DFT results

(375) TiN surface (No. 225), unreconstructed, vicinal to Ti-ended (111), second lowest-energy edge termination in PBEsol at midway chemical potentials, whose least coordinated atom is Ti with 2 neighbours, stoichiometric
functional: LDA on rescaled PBEsol geometries
remark: not checked against measurements
work function φ: 3.93 eV
observed: TiN (Fm-3m): work function 3.9 eV (device electrode)